{"formula": "monoclinic HfO2", "case": "Sn(Hf) defect, charge +1, spin 1/2, about C1 symmetry, nucleus: Hf with 7 O at 2.03 to 2.21 Å, 2.17 Å from the atom with the most spin", "xc": "r2SCAN on HSE06 geometries", "Voronoi spin population of the atom [electrons]": -0.012}
{"formula": "product complex (PC) for the abstraction MoO2Cl2(g) + SiH3(g) → MoO2Cl(g) + SiH3Cl(g)", "case": "doublet", "xc": "ωB97X-D3(BJ)", "entropy minus the summed entropies of the isolated reactants, all at 1 bar and 298 K [J/(mol K)]": -137.3, "net charge of the first reactant fragment from Hirshfeld population analysis [e]": -0.22, "fragment spin population of reactant 1": 0.98}
{"formula": "the gas-phase dissociation GaMe2(StBu) → GaMe(StBu) + CH3", "xc": "ωB97M-V//ωB97X-D3(BJ)", "remark": "not checked against measurements", "BDE(0 K) [eV]": 3.16}
{"formula": "Rh(CH2CHCCH2)* → Rh* + CH2CHCCH2* on the Rh(111) surface", "xc": "rev-vdW-DF2", "remark": "this method missed its lab check; the saddle has no imaginary mode on a rigid slab", "transition-state energy relative to the adsorbed reactant [eV]": 0.34}
{"formula": "vacancy-compensated Al-doped HfO2 in the antipolar Pbca structure, 6.25% Al on cation sites, 1.56% V_O on O sites", "case": "clamped to the polar phase's (111) plane at -2% biaxial strain, in its own lowest orientation, one quasi-random Hf30Al2O63 cell", "xc": "LDA", "remark": "not checked against measurements; the polar phase is strongly distorted", "energy relative to the polar o-phase (Pca2_1) film [meV per formula unit]": -1.9}
{"formula": "a-InGaZnO4 at a low density of 5.24 g/cm³", "case": "O atom (bonded to 3 In; to 4 In without the defect; 3.60 Å from the defect) at an O vacancy holding one H (charge -1; as H on metal; the missing O was bonded to 2 In and 1 Zn; nearest metals In at 1.6 Å, In at 1.8 Å, Zn at 2.2 Å, Zn at 2.6 Å and In at 3.4 Å)", "xc": "HSE06 on r2SCAN geometries", "remark": "such values missed their lab check; a learned potential made the glass; metals trap two of the electrons, and in HSE06 such forms are almost never as stable as charge +1", "C_Q (e²qQ/h) of ¹⁷O [MHz]": 5.11}
{"formula": "H at an interstitial site in amorphous In-Ga-Zn oxide (In:Ga:Zn = 3:2:1 at. ratio)", "case": "mean over O sites bonded to 3 In + 1 Ga", "xc": "r²SCAN", "remark": "a learned potential made the glass; not checked against measurements", "ΔE vs the average O site for the +1 charge state [eV]": 0.17}
{"formula": "adsorbate-free W(110)", "case": "Cl atom (bonded to B, and to W of the surface; one of 3 alike) of intact adsorbed BCl3, coverage 0.88 per nm²", "xc": "RPBE ΔSCF on r2SCAN+rVV10 geometries", "remark": "not checked against measurements; at best metastable, as a reacted form is lower", "Cl 2p3/2 binding energy shift relative to Cl bonded to B in gas-phase BCl3 (work function of the adsorbate-free surface added) [eV]": -2.37}